First-principles data

| Compound | Case | Functional | Remark | Result |
|---|---|---|---|---|
| hydrogen incorporated interstitially at the boundary between (011) twins in the C54 phase of TiSi₂ | 3.53 solute atoms per nm², with a the shortest axis and c the longest | DFT-r2SCAN | - | shortest H-Ti distance 1.83 Å; shortest H-Si distance 1.92 Å; Bader charge of the H solute -0.52 e; expansion normal to the boundary, relative to the clean one 0.01 Å |
| Ir(111)-(2×2) with 0.25 ML of O in fcc sites | C atom (bonded to 3 H and Si; one of 2 alike) of intact adsorbed SiMe2(NMe2)2, adsorbed at a surface density of 0.98 × 10¹⁴ per cm² | PBEsol ΔSCF on r2SCAN+rVV10 geometries | not checked against measurements | core-level C 1s binding-energy shift (relative to C bonded to 3 H and Si in gaseous SiMe2(NMe2)2, after adding the adsorbate-free surface's work function) 0.34 eV |
| gaseous BH(OH)2⁺ | doublet, cation of: dihydroxyborane | ωB97X-D3(BJ) | - | zero-point energy 0.926 eV; lowest harmonic wavenumber 92 cm-1; highest harmonic wavenumber 3811 cm-1 |
| one Au adatom on Cl/Si(100)-(2×1) with Cl–Si–Si–Cl dimers | - | transition-state theory on rev-vdW-DF2 with r2SCAN+rVV10's prefactor | the same calculation in r2SCAN+rVV10 missed its lab check on barriers; it lies within the top layers, so is no ordinary adatom | rate per path of hopping in the second easiest direction (25 °C) 0.0012 s⁻¹; rate per path of hopping in the second easiest direction (100 °C) 0.95 s⁻¹; rate per path of hopping in the second easiest direction (250 °C) 2000 s⁻¹; rate per path of hopping in the second easiest direction (400 °C) 140000 s⁻¹ |
| interstitial H₂ molecule in a-InGaZnO of composition In:Ga:Zn = 4:1:1 | sites beside voids, averaged | HISS + transition-state theory with r2SCAN prefactors | a learned potential made the glass; not checked against measurements | log10 of the lowest-barrier hop's rate per second (charge 0, H2 moves to another place, at 100 °C) -0.8; log10 of the lowest-barrier hop's rate per second (charge 0, H2 moves to another place, at 250 °C) 3.0; log10 of the lowest-barrier hop's rate per second (charge 0, H2 moves to another place, at 400 °C) 5.0 |
| the aqueous cleavage of the Si-N bond of Si(NH2)3-NHSi(NH2)3 (a cluster model of silicon nitride) by F⁻ | 3 further explicit waters, etchant at 1 mol/L, associative path | r2SCAN-D4/SMD//B3LYP-D4 | this method missed its lab check; the change with temperature is unreliable; ωB97M-V's Si-N barriers are far below those from measured etch rates | log10 of the Eyring rate per bond in s⁻¹ (80 °C, 1 mol/L of etchant) 1.7 |
| low-density amorphous InGaZnO₄ (5.53 g/cm³) | O atom (of a hydroxyl; neighbours Zn at 2.01 Å (which has 4 O), Ga at 2.09 Å (5 O), In at 2.25 Å (6 O); H at 0.990 Å; 0.99 Å from the defect) at interstitial H (charge -1; as a hydroxyl; nearest metals Zn at 2.4 Å, Ga at 2.4 Å, Ga at 2.5 Å, Ga at 2.6 Å and In at 2.7 Å) | LAK ΔSCF on r2SCAN geometries | a learned potential made the glass; metals trap two of the electrons, and in HSE06 such forms are almost never as stable as charge +1; includes a lasting rearrangement of the glass; without the cell's charged background, about 0.2 eV higher per unit of positive charge | core-level O 1s binding-energy shift (relative to its element's mean in the defect-free film) 1.09 eV |
| wurtzite Al₀.₇₅Sc₀.₂₅N(0001) sandwiched between short-circuited Ti-terminated TiB₂(0001) electrodes | 8 cation planes thick, ordered alloy with zigzag chains of the rarer cation, AlB2-type TiB2 strained to fit the film, abrupt single-domain model, at the interface that the polarization points away from | r2SCAN+rVV10 | not checked against measurements; the electrode is strained by up to 6.8% | areal density of contacts from the film's Al to the electrode's Ti 25.1 per nm²; shortest length of contacts from the film's Al to the electrode's Ti 3.15 Å; mean length of contacts from the film's Al to the electrode's Ti 3.16 Å |